Simulation summary

formula; case; theory; remark; result
cyclo[CH(SiH)CHCHCHCH] adsorbed on Si/Ti-terminated C54-TiSi2(131) (axes a < b < c); -; rev-vdW-DF2; some starts fell apart, so it may be short-lived; "q_ads (Bader) -0.41 e; work function change upon adsorption at one adsorbate per 1.11 nm² -0.29 eV; maximum harmonic vibrational wavenumber of the adsorbate 3137 1/cm"
MoF adsorbed on a silicon-terminated Mo3Si(110) slab precovered with 5.9 fluorine atoms per nm²; 1.35 nm² cell; rev-vdW-DF2; the layer rearranges into a higher form than its reference, and a lower one may exist; "q_ads (Bader) 0.23 e; work-function difference between the surface with and without the adsorbate -0.07 eV; maximum harmonic vibrational wavenumber of the adsorbate 633 1/cm"
NiCl2 on the Al/Ni-terminated (110) surface of NiAl at an initial CH3CH(CH2)CH3 coverage of 3.2 nm⁻²; 0.94 nm² cell; rev-vdW-DF2; it may split as it lands; "q_ads (Bader) -1.32 e; work-function difference between the surface with and without the adsorbate 0.46 eV; maximum harmonic vibrational wavenumber of the adsorbate 364 1/cm"
SiH2Cl adsorbed on Si-terminated IrSi(011) (axes b < a < c) precovered with 4.4 PF3 per nm²; 1.57 nm² cell; rev-vdW-DF2; -; "q_ads (Bader) 0.31 e; work-function difference between the surface with and without the adsorbate -0.07 eV; maximum harmonic vibrational wavenumber of the adsorbate 2233 1/cm"